Calculated properties

According to RPBE on r2SCAN geometries, Re substituted at the Cu position in non-crystalline Cu₅₀Zr₅₀ (averaged over the different sites) (remark: the same calculation in r2SCAN missed its lab check; a learned potential made the glass; some hops end in hardly any well; only 1 site gave a value; sites were chosen for an easy hop of the host's atom) has an activation energy of the vacancy hop relative to Cu's own (barrier difference less binding) of -0.05 eV.